crystal  symmetry  case  functional  remark  net spin moment of the cell [μB]  largest spin moment on one atom [μB]
Cl$_6$Mg$_2$Mn  -  neutral magnesium on the chlorine site (next to 2 Mg and 1 Mn) in a sheet, 27 atoms per supercell  DFT (LDA)  -  14  4.243
In3Al5N8  Cm  Sn substituting for Al (site 4 of 5), 1 in 10  DFT (LDA)  doubtful  0.000  0.000
AlGa$_2$P$_3$  Pm  neutral gallium vacancy defect (site 4 of 4), 24 atoms per supercell  DFT-PBEsol  doubtful  0.404  0.070
cubic perovskite Cl$_3$MnTl  Pm-3m  iron-on-manganese substitution, 1 in every 6 substituted  DFT-r2SCAN  -  1  4.482
SbI3Cl8  P-1  Se substituting for I (next to 2 I), 11.1% Se  r²SCAN+D3(BJ)  -  1  0.205
F$_6$MoSr  P312  yttrium-on-strontium substitution, 1 in every 6 substituted  DFT-r2SCAN  -  13  1.373
orthorhombic LaO$_4$Ta  -  rhodium-on-tantalum substitution, 1 in every 4 substituted  CAM-B3LYP  -  2  0.867
CaCoH$_6$Na  F-43m  neutral sodium vacancy defect, 36 atoms per supercell  DFT-r2SCAN  -  1  0.289